{"compound": "wurtzite AlN co-doped with Zn (16.7% of cation sites) and Si (16.7% of cation sites)", "system": "(0001) layer under equibiaxial strain of +3%, one Al32Zn8Si8N48 special quasi-random cell, domain-wall-free polarity inversion through the h-BN-like layered structure", "method": "PBEsol", "remark": "the same calculation in r2SCAN+rVV10 missed its lab check; real films switch at far lower fields", "forward intrinsic coercive field (maximum-slope estimate from the switching path) [MV/cm]": 27.8, "backward intrinsic coercive field (maximum-slope estimate from the switching path) [MV/cm]": 27.9}
{"compound": "Ba-doped polar orthorhombic Hf0.5Zr0.5O2 (Pca2₁) with Ba on 3.12% of cation sites and charge-compensating vacancies on 1.56% of O sites", "system": "film orientation (001), biaxial strain 0%, one Zr16Hf15BaO63 SQS, switching path: uniform, via Pbcm, oxygen through the cation planes", "method": "PBEsol", "remark": "the same calculation in r2SCAN+rVV10 missed its lab check; real films switch at far lower fields", "forward intrinsic coercive field (maximum-slope estimate from the switching path) [MV/cm]": 18.0, "backward intrinsic coercive field (maximum-slope estimate from the switching path) [MV/cm]": 16.9}
{"compound": "Lu-doped polar orthorhombic ZrO2 (Pca2₁) with Lu on 6.25% of cation sites and charge-compensating vacancies on 1.56% of O sites", "system": "(001) film, 0% biaxial strain, Zr30Lu2O63 SQS cell, homogeneous polarization switching with polar and spacer layers interchanged", "method": "PBEsol", "remark": "the same calculation in r2SCAN+rVV10 missed its lab check; real films switch at far lower fields", "forward intrinsic coercive field (maximum-slope estimate from the switching path) [MV/cm]": 7.7, "backward intrinsic coercive field (maximum-slope estimate from the switching path) [MV/cm]": 6.3}
{"compound": "wurtzite AlN with Ca on 8.33% of the cation sites and Hf on 8.33% of the cation sites", "system": "(0001) film at +2% biaxial strain, one quasi-random Al40Ca4Hf4N48 cell, uniform polarization reversal through the layered hexagonal structure", "method": "r²SCAN", "remark": "the same calculation in r2SCAN+rVV10 missed its lab check; real films switch at far lower fields", "forward intrinsic coercive field (maximum-slope estimate from the switching path) [MV/cm]": 24.0, "backward intrinsic coercive field (maximum-slope estimate from the switching path) [MV/cm]": 23.0}
{"compound": "polar orthorhombic Hf0.5Zr0.5O2 (space group Pca2_1) with 12.5% of the cations replaced by Sc and 6.25% by Mo", "system": "stress-free, one Hf13Zr13Sc4Mo2O64 SQS, homogeneous ferroelectric reversal along the tetragonal-mediated path", "method": "LDA", "remark": "the same calculation in r2SCAN+rVV10 missed its lab check; real films switch at far lower fields", "forward intrinsic coercive field (maximum-slope estimate from the switching path) [MV/cm]": 11.2, "backward intrinsic coercive field (maximum-slope estimate from the switching path) [MV/cm]": 9.5}
{"compound": "polar orthorhombic (Pca21) HfO2 with Sr on 6.25% of the cation sites and compensating vacancies on 3.12% of the O sites", "system": "(111) film at 0% biaxial strain, one quasi-random Hf30Sr2O62 cell, uniform polarization reversal with oxygen crossing the cation planes, through Pbcm", "method": "LDA", "remark": "the same calculation in r2SCAN+rVV10 missed its lab check; real films switch at far lower fields", "forward intrinsic coercive field (maximum-slope estimate from the switching path) [MV/cm]": 20.1, "backward intrinsic coercive field (maximum-slope estimate from the switching path) [MV/cm]": 19.0}
{"compound": "polar orthorhombic (Pca21) HfO2 with Ca on 6.25% of the cation sites and W on 6.25% of the cation sites", "system": "stress-free, one quasi-random Hf28Ca2W2O64 cell, uniform polarization reversal through the tetragonal structure", "method": "PBEsol", "remark": "the same calculation in r2SCAN+rVV10 missed its lab check; real films switch at far lower fields", "forward intrinsic coercive field (maximum-slope estimate from the switching path) [MV/cm]": 11.4, "backward intrinsic coercive field (maximum-slope estimate from the switching path) [MV/cm]": 13.1}